First-principles data

Within r²SCAN, monoclinic WV8Zr3Ca4O32 (Cm) is found to have a net moment of 0.00 μB per atom.
tau-boride Co21U2B6 was studied in r²SCAN, where its net moment equals 0.81 μB per atom.
Within r²SCAN, Os2TaAl (Fm-3m) is found to have a net moment of 0.00 μB per atom.
tetragonal BiLiO2 (P4/nmm) was studied in rev-vdW-DF2, where its net moment equals 0.00 μB per atom.
Within r2SCAN+U+rVV10, Sr2MoO4 (Cmce) is found to have a net moment of 0.00 μB per atom.
Within r²SCAN, orthorhombic Bi3Zr2Hf (Cmcm) is found to have a net moment of 0.00 μB per atom.
tetragonal Cu6Sr2As5 (I4/mmm) was studied in r²SCAN, where its net moment equals 0.00 μB per atom.
Within HSE, tetragonal FeLaCaO4 (I4mm) is found to have a net moment of 0.00 μB per atom.
triclinic Co3La2SrO9 (P-1) was studied in r²SCAN, where its net moment equals 0.47 μB per atom.
Within r2SCAN+rVV10, CsCl-type CaHg (Pm-3m) is found to have a net moment of 0.00 μB per atom.
hexagonal Ti8C3N (P6_3mc) was studied in r²SCAN, where its net moment equals 0.00 μB per atom.
Within HSE, double perovskite MoZnSr2O6 (I4/m) is found to have a net moment of 0.00 μB per atom.